Formula & System & Theory & Remark & Result \\
\hline
Ru substituting for Al at the Σ3 (111)[1-10] symmetric tilt grain boundary in CsCl-type RuAl & 3.24 solute atoms per nm² & LAK + Landauer transport & the same calculation in r2SCAN missed its lab check on pure metals' clean boundaries; may not be converged & additional specific resistance due to the solute -0.27 fΩ m²; RA product 1.26 fΩ m²; mean electron reflectance 63.6 %; Landauer G/A 0.5059 ×10¹⁵ S/m² \\
P substituting for Ni at the (011) twin boundary in MnP-type NiSi & 3.01 solute atoms per nm² & r²SCAN + Landauer transport & this method missed its lab check on pure metals' clean boundaries; the solute changed the boundary's structure; may not be converged & additional specific resistance due to the solute 0.31 fΩ m²; RA product 2.15 fΩ m²; mean electron reflectance 54.8 %; Landauer G/A 0.2546 ×10¹⁵ S/m² \\
W at the Σ3(110) twist GB in bcc Mo & substitutional (Mo replaced), solute loading 2.37 atoms per nm² & r²SCAN + Landauer transport & this method missed its lab check on pure metals' clean boundaries; the solute hardly binds there; the solute's site lies off the boundary plane; may not be converged & additional specific resistance due to the solute 0.006 fΩ m²; RA product 0.766 fΩ m²; mean electron reflectance 47.0 %; Landauer G/A 0.6135 ×10¹⁵ S/m² \\
C at the Σ3(111)[1-10] coherent twin boundary in fcc Cu & interstitial occupancy, solute areal density of 3.01×10¹⁴ cm⁻² & r²SCAN + Landauer transport & this method missed its lab check on pure metals' clean boundaries; the solute hardly binds there; the solute's site lies off the boundary plane & additional specific resistance due to the solute 0.361 fΩ m²; RA product 0.388 fΩ m²; mean electron reflectance 30.2 %; Landauer G/A 0.7782 ×10¹⁵ S/m² \\
C interstitial solute at the 22° (10 -9 -1 7)/(5 -11 6 7) asymmetric GB in hcp-Ru & site no. 63 of 101 in order of increasing energy from a machine-learning potential, 0.84 solutes per nm² & PBEsol + Landauer transport & the same calculation in r2SCAN missed its lab check on pure metals' clean boundaries & additional specific resistance due to the solute -0.002 fΩ m²; RA product 0.666 fΩ m²; electron reflection coefficient R (mean), (10 -9 -1 7) side incidence 50.7 %; electron reflection coefficient R (mean), (5 -11 6 7) side incidence 51.9 %; Landauer G/A 0.7702 ×10¹⁵ S/m² \\
N segregated to the Σ11 (113)[1-10] symmetric tilt GB in face-centred cubic Ir & interstitial occupancy, solute areal density of 2.72×10¹⁴ cm⁻² & r²SCAN + Landauer transport & this method missed its lab check on pure metals' clean boundaries; may not be converged & additional specific resistance due to the solute 0.081 fΩ m²; RA product 0.366 fΩ m²; mean electron reflectance 42.7 %; Landauer G/A 1.168 ×10¹⁵ S/m² \\
O at the Σ7 (321)[-111] symmetric tilt grain boundary in bcc W & interstitial, 2.66 solute atoms per nm² & PBEsol + Landauer transport & the same calculation in r2SCAN missed its lab check on pure metals' clean boundaries; may not be converged & additional specific resistance due to the solute 0.37 fΩ m²; RA product 1.47 fΩ m²; mean electron reflectance 57.3 %; Landauer G/A 0.3900 ×10¹⁵ S/m² \\
Cl-substituted (112)[1-10] STGB (Mo site) of C11b MoSi2 & solute coverage 4.89 atoms/nm² & LAK + Landauer transport & the same calculation in r2SCAN missed its lab check on pure metals' clean boundaries; the solute changed the boundary's structure; may not be converged; sensitive to the cell, as the crystal has few channels & additional specific resistance due to the solute 76.7 fΩ m²; RA product 93.0 fΩ m²; mean electron reflectance 91.5 %; Landauer G/A 0.009840 ×10¹⁵ S/m² \\